HSE06 run on Cl on O's site in amorphous In-Ga-Zn oxide (In:Ga:Zn = 1:3:2), at an O site originally bonded to Ga at 1.85 Å, In at 2.09 Å, In at 2.09 Å, Fermi level at the conduction band minimum, against ½Cl2 and ½O2 (remark: a learned potential made the glass; not checked against measurements; one site in one model) finished: defect formation energy, q = +1 = 2.67 eV
rev-vdW-DF2 run on surface-bound SiH2 on silicon-terminated C54-TiSi2(111) (remark: this method missed its lab check) finished: formation energy ΔEf with respect to gaseous SiH4 and H2 = -0.33 eV